Simulation summary

We ran r2SCAN+rVV10 on VMn2 in C2/m (remark: doubtful) and found that its calculated VBM–CBM gap is 0.00 eV.